First-principles data

otherwise hydrogen-terminated Si(111) surface, band of the Si-H stretch of SiH bonded to three Si (one mode per cell) at the reacting site after the step SiH4(g) → SiH3* + H* (at two neighbouring top atoms (bare Si and bare Si)), A_cell = 1.2 nm²
functional: PBEsol
remark: the product may have lower forms
harmonic wavenumber: 2085 cm-1

α-quartz SiO₂, complex formed by a carbon substitutional on silicon and an aluminum substitutional on silicon, charge 0, C1 symmetry, local vibrational mode: the highest of 2, mainly a stretch of O-C
functional: PBEsol at r2SCAN's lattice
remark: its lab check passed, but had no case like this
harmonic wavenumber: 1611 cm-1